{"formula": "Cd₂SnGeAs₄", "sg": "I4̄", "xc": "r2SCAN+rVV10", "mean on site force constant (Cd) [N/m]": 90, "mean on site force constant (Sn) [N/m]": 166, "mean on site force constant (Ge) [N/m]": 177, "mean on site force constant (As) [N/m]": 151}
{"formula": "K2Na(NH2)3", "sg": "P42/m", "xc": "r2SCAN meta-GGA", "rms displacement along one axis at 0 K (K) [Å]": 0.069, "rms displacement along one axis at 0 K (Na) [Å]": 0.071, "rms displacement along one axis at 0 K (N) [Å]": 0.084, "rms displacement along one axis at 0 K (H) [Å]": 0.173}
{"formula": "(NH₄)₂SrFe(CN)₆·2H₂O", "sg": "C2/c", "xc": "r2SCAN+rVV10", "remark": "without LO-TO splitting", "highest zone-center phonon frequency [cm-1]": 3746}
{"formula": "Ba3P14", "sg": "P21/c", "case": "at 600 K", "xc": "r2SCAN meta-GGA", "frequency below which heat is carried (50%) [cm-1]": 28, "frequency below which heat is carried (90%) [cm-1]": 75}